Computed values

## cubic Hf4Zr4Ir4CoNi3 (P-43m, No. 215)
HSE12s results
remark: doubtful: it includes the strain energy of another functional's geometry
formation energy referenced to the F-43m phases of HfZrIrCo and HfZrIrNi: 2.717 meV/atom